According to r2SCAN+rVV10, AlN5Zr3 (C2/m) has a formation energy per atom of -1.8 eV atom⁻¹. At the r2SCAN meta-GGA level, Cd2O5Sc2 (Pbam) shows a calculated density of 5.95 g/cm³, a formation energy with respect to competing phases of 56 meV atom⁻¹ and a cohesive energy of 5.36 eV atom⁻¹.